Compound; Space group; System; Theory; Ionization potential [eV]
PbSiGe2; P3m1; (11-20) surface, 8.3 Å film; DFT-PBEsol; 4.55